IrO$_{2}$F$_{2}$ (#109); a study of an altermagnet's splitting in HSE06 (with r²SCAN's k-mesh correction) (remark: from a coarse k-mesh); HSE06-calculated average altermagnetic (AM) splitting of opposite-spin bands 0.046 eV
B1 yttrium antimonide; the RPA on formation and cohesion (on PBE's orbitals); formation energy from exact exchange plus RPA correlation (EXX+RPA) -1.35 eV atom⁻¹; atomisation energy per atom within the random phase approximation (RPA) 4.72 eV atom⁻¹; vs measured: formation enthalpy = -53 kcal/mol (NaCl type), cohesive energy = 911 kJ/mol (heats of formation)
Ca3La2Tl3 (P63/mcm); DFT (PBE); mean atomic volume 34 Å³/atom
barium iridium oxide Ba$_{2}$IrO$_{4}$ (#139); r²SCAN+rVV10; ρ 8.29 g cm⁻³; decomposition energy (negative if stable) 1 meV per atom; atomisation energy per atom 5.54 eV atom⁻¹; density of states at the Fermi level 0.39 per eV per atom
Ta3GaC2 (P63/mmc); DFT (r2SCAN); mean atomic volume 13 Å³/atom
intermetallic Ni$_{5}$ZnAl$_{2}$ (#25); DFT (r2SCAN); formation energy per atom -0.4 eV atom⁻¹
Cs3Sr2H7 (I4/mmm); DFT (PBE); formation energy per atom -0.3 eV atom⁻¹
ZnZr$_{2}$N$_{2}$Cl$_{4}$ (#25); hybrid DFT (HSE06); theoretical direct gap E$_{g}$^dir 3.09 eV
chromium cobalt antimonide Cr$_{3}$CoSb$_{4}$ (#194); DFT (PBE); ρ 7.48 g cm⁻³; decomposition energy (negative if stable) 140 meV per atom; atomisation energy per atom 3.47 eV atom⁻¹; density of states at the Fermi level 0.70 per eV per atom
Cu$_{2}$O(PO$_{4}$) (#12); DFT (r2SCAN); maximum magnetic moment on an individual atom 0.74 μB; saturation magnetic polarisation J$_{s}$ 0.00 T; min(E$_{non}$-FM) − E$_{FM}$ -9 meV per magnetic atom
NaHP2O6 (P1); hybrid DFT (HSE06); magnetization M 0.0 μB per atom
intermetallic Na$_{5}$AgBi$_{2}$ (#59); r²SCAN+rVV10; shear modulus 15 GPa; modulus of elasticity 37 GPa
cobalt iron chromium oxide CoFeCrO$_{4}$ (#74); r²SCAN+U; decomposition energy (negative if stable) 15 meV per atom
SrCuGe (P63/mmc); DFT (r2SCAN); mean atomic volume 23 Å³/atom
barium copper iron sulfide BaCu$_{2}$Fe$_{2}$S$_{5}$ (#74); DFT (r2SCAN); ρ 4.20 g cm⁻³; decomposition energy (negative if stable) 146 meV per atom; atomisation energy per atom 4.16 eV atom⁻¹; density of states at the Fermi level 0.66 per eV per atom
sodium europium tungsten oxide NaEuW$_{2}$O$_{6}$ (#225); DFT (r2SCAN); theoretical band gap 0.0 eV